Calculated properties

At the LC-ωPBE-D3(BJ)/SMD//B3LYP-D4 with no outer waters and a literature proton hydration energy level, the aqueous-phase conversion of [VO(C<sub>6</sub>H<sub>5</sub>O<sub>2</sub>)(OH)(H<sub>2</sub>O)<sub>2</sub>]⁺ to [VO(C<sub>6</sub>H<sub>5</sub>O<sub>2</sub>)(OH)<sub>2</sub>] with release of H<sub>2</sub>O and H⁺ (ligand, in any protonation state: catecholate) (remark: the same calculation in ωB97M-V/SMD missed its lab check; the method's mean absolute error on like measurements is 4.1 log units) shows a pKa at 25 °C of -6.4.